- bare TiN(100), reaction [CH3S]* + Ru(tmm)(CO)3 → [CH3S]Ru(tmm)(CO)2* + CO (Ru(tmm)(CO)3 = tricarbonyl(trimethylenemethane)ruthenium) at a full inhibitor layer of methanethiol (bound by MeSH → CH3S* + ½ H2; 6.2 per nm²), 1.78 nm² cell, gas at 10 Pa: transition-state theory on rev-vdW-DF2//r²SCAN+rVV10 (remark: not checked against measurements; an unconfirmed saddle; its electronic state is in doubt; with estimated vibrations) log10 of the back-reaction rate constant in s⁻¹ at 250 °C 8.9
- bare Mo(110), reaction Ru(EtCp)2 → C14H17Ru* + H* (by C-H scission; Ru(EtCp)2 = bis(ethylcyclopentadienyl)ruthenium), 1.12 nm² cell, gas at 10 Pa: transition-state theory on r²SCAN+rVV10 (remark: this method missed its lab check on sticking probabilities; crowded by its periodic images) log10 of the back-reaction rate constant in s⁻¹ at 250 °C 1.1, log10 of the reactive sticking probability at 250 °C 0.0
- bare ruthenium(0001), reaction [C2H3O2]* + TiCl4 → Cl* + [C2H3O2]TiCl3* at a full inhibitor layer of acetic acid (bound by AcOH → C2H3O2* + ½ H2; 7.6 per nm²), A = 1.57 nm², P = 10 Pa: transition-state theory on rev-vdW-DF2//r²SCAN+rVV10 (remark: not checked against measurements; a chelated product may be lower; a product has no bond to the surface, and might desorb; with estimated vibrations) log10 of the back-reaction rate constant in s⁻¹ at 250 °C -11.8
- bare tungsten(110), reaction C2H5S* → C2H5* + S* at a full inhibitor layer of ethanethiol (bound by EtSH → C2H5S* + ½ H2; 6.1 per nm²), A = 1.48 nm² per cell: transition-state theory on optB88-vdW//r²SCAN+rVV10 (remark: r2SCAN+rVV10 missed its lab check on layers' densities and losses; other bonds change too; the products may lie far above their lowest places) log10 of the back-reaction rate constant in s⁻¹ at 250 °C 5.0
- amorphous HfO₂ surface with an OH density of 6.7 nm⁻², reaction [C6H6N]* + HfI4 → I* + [C6H6N]HfI3 at a full inhibitor layer of aniline (bound by aniline + OH* → C6H6N* + H2O; 4.2 per nm²), less one molecule per cell,, A = 1.19 nm², P = 10 Pa: transition-state theory on rev-vdW-DF2//r²SCAN+rVV10 (remark: not checked against measurements; from a constrained structure, not a true saddle; in the adsorbed product the ligand only bridges to the surface; one patch of a glass that a learned potential made; the constraint may raise the top; with estimated vibrations) log10 of the back-reaction rate constant in s⁻¹ at 250 °C 10.4
- amorphous SiO2 with 4.1 OH per nm², carrying the product of O-H* + MoCp2H2 → O-MoH(C5H5)2* + H2, reaction MoH(C5H5)2* + H2 → MoH2(C5H5)2* + H* (with that H on an atom that held the fragment), A = 1.45 nm², P = 10 Pa: transition-state theory on r²SCAN+rVV10 (remark: not checked against measurements; a product has no bond to the surface, and might desorb; an approximate top, which may be no true saddle; one patch of a glass that a learned potential made; other bonds change too; the precursor's own reaction is doubtful; the slab has a lower form) log10 of the back-reaction rate constant in s⁻¹ at 250 °C 1.2
- non-crystalline Al₂O₃ with an areal fluorine density of 7.2 atoms nm⁻², reaction HfCl4 → HfCl3* + Cl*, A = 1.11 nm², P = 10 Pa: transition-state theory on r²SCAN+rVV10 (remark: this method missed its lab check on sticking probabilities; an unconfirmed saddle; one patch of a glass that a learned potential made; the slab has a lower form; with estimated vibrations) log10 of the back-reaction rate constant in s⁻¹ at 250 °C 7.7
- bare Cu(111), reaction [C2H3O2]* + HfI4 → I* + [C2H3O2]HfI3* at a full inhibitor layer of acetic acid (bound by AcOH → C2H3O2* + ½ H2; 6.7 per nm²), 1.48 nm² cell, gas at 10 Pa: transition-state theory on rev-vdW-DF2//r²SCAN+rVV10 (remark: not checked against measurements; a product has no bond to the surface, and might desorb; the top may be a constrained point on the way into the layer; with estimated vibrations) log10 of the back-reaction rate constant in s⁻¹ at 250 °C -2.0
- amorphous Si₃N₄ with surface densities of 4.3 NH₂ and 4.3 NH per nm², reaction N-H* + Mo(NMe2)4 → N-Mo(NMe2)3* + HNMe2 (Mo(NMe2)4 = tetrakis(dimethylamido)molybdenum) at a full inhibitor layer of acetic acid (bound by AcOH + NH2* → C2H3O2* + NH3; 4.3 per nm²), less one molecule per cell,, A = 1.16 nm², P = 10 Pa: transition-state theory on r²SCAN+rVV10 (remark: not checked against measurements; its edge-sharing tetrahedra may be unusually reactive; its electronic state is in doubt; one patch of a glass that a learned potential made; the slab has a lower form; with estimated vibrations) log10 of the back-reaction rate constant in s⁻¹ at 250 °C 0.0